Simulation summary

When the first intermediate in H<sub>3</sub>PO<sub>4</sub>-induced Ta–O bond rupture in water for a TaO(OH)<sub>2</sub>–OTaO(OH)<sub>2</sub> cluster representing Ta<sub>2</sub>O<sub>5</sub> (no further explicit waters, etchant at 1 mol/L, a path on which the metal first binds the new group; at this point: with the bond whole and a new group other than water on the metal) is calculated with B3LYP-D4/C-PCM, the Ta–O distance to the leaving group is 1.955 Å.